First-principles data

PBE0@PBE run on Cd₃Mg₂SeTe₄ (#8), uniaxial strain ∥ [010]: -1.5% finished: calculated band gap = 2.43 eV
DFT-PBEsol run on AlGa₃O₆ (#146), +1.6% biaxial strain in (0001), no Poisson relaxation finished: hole mass (harmonic mean over directions) = 1.593 m_e, energy relative to the unstrained cell = 8.306 meV/atom, mean in-plane stress, positive in tension = 8.545 GPa
DFT (LDA) run on C14 Laves phase Fe₂Ti (#194), -2.4% biaxial strain in (0001), no Poisson relaxation finished: density of states within about 0.4 eV of the Fermi level = 1.271 states/eV per atom, energy relative to the unstrained cell = 25.01 meV/atom, mean in-plane stress, positive in tension = -14.97 GPa, spin polarisation near the Fermi level = -0.53 %
GW (G0W0 from PBE) run on BN (F-43m), +1.2% uniaxial strain along [110] finished: calculated band gap = 5.91 eV; vs observed: unstrained BN (cubic, F-43m): band gap = 6.0 eV
DFT-PBE run on BaO₃Ti (#38), -3% biaxial strain in (001), no Poisson relaxation finished: mean distance to the nearest neighbour = 2.054 Å, shortest distance from Ba to its first shell of neighbours = 2.748 Å, longest distance from Ba to its first shell of neighbours = 3.040 Å
DFT-PBE run on Ag₂GaLuO₄ (#12) finished: mean electron effective mass = 0.33 m_e
PET-OMat-S (machine-learned potential) run on Ge₂Ni₆Si (#174) finished: formation energy = -0.38 eV/atom
DFT-PBE run on La2SO6 (C2/c) finished: shortest distance from O to its first shell of neighbours = 1.485 Å, longest distance from O to its first shell of neighbours = 2.454 Å
DFT-PBE run on HgZnS2 (P3m1) finished: mean electron effective mass = 0.06 m_e
PET-OMat-S (machine-learned potential) run on MoO₁₂W₃ (#107), uniaxial strain ∥ [110]: +1% finished: energy relative to the unstrained cell = 0.957 meV/atom, uniaxial stress, positive in tension = 2.133 GPa
LDA (VWN) run on AlGa₂InO₆ (#146) finished: calculated band gap = 2.62 eV
PBE+D3(BJ) run on 3R-S₂W, 3 GPa finished: lowest optical phonon at the zone centre (negative if imaginary) = 302.6 cm⁻¹, mean electronic relative permittivity = 12.61; vs observed: S2W (3R, R3m) at ambient pressure: electronic permittivity = 6.8 (along c, 77 K, derived from reflectance at 0.83 um, liquid-nitrogen temperature)
PET-OMAD-S (machine-learned potential) run on In₆N₅P (#156) (remark: without LO-TO splitting) finished: highest zone-center phonon frequency = 557 cm-1
hybrid DFT (HSE06) run on DyLiSe₂ (#166) finished: largest spin moment on one atom = 4.883 μB
DFT-PBEsol run on PbSc2ZrO6 (R32), at 8 GPa finished: hole mass (harmonic mean over directions) = 2.236 m_e
DFT-PBEsol run on CoNiO₆Ti₂ (#146), uniaxial strain ∥ [0001]: +2.4% (remark: not the ground state) finished: largest spin moment on one atom = 2.389 μB, energy relative to the unstrained cell = 3.475 meV/atom, uniaxial stress, positive in tension = 4.752 GPa
DFT (r2SCAN) run on TaNbP2 (P3m1) finished: formation energy = -0.22 eV/atom
RPBE run on As₂NiSe₆ (#162) finished: formation energy = 0.15 eV/atom
DFT (r2SCAN) run on HfTi3Ge4Si4 (C2) finished: density of states within about 0.4 eV of the Fermi level = 0.334 states/eV per atom
r²SCAN+rVV10 run on rock-salt LaSb (#225) finished: density of states within about 0.2 eV of the Fermi level = 0.084 states/eV per atom
RPBE run on rock-salt CV, fixed VN cell finished: density of states within about 0.2 eV of the Fermi level = 0.558 states/eV per atom, mean Fermi velocity = 4.710 10⁵ m/s
r²SCAN+rVV10 run on S₇SeSn₂Zr₂ (#156) finished: calculated smallest direct gap = 1.383 eV
WC run on Li2AgBi (F-43m), +1.5% uniaxial strain along [001], other dimensions held finished: density of states within about 0.2 eV of the Fermi level = 0.068 states/eV per atom
DFT-PBEsol run on Ge₃Sn (#164), under biaxial strain of +0.8% in the (0001) plane finished: strain normal to the (0001) plane = -0.309 %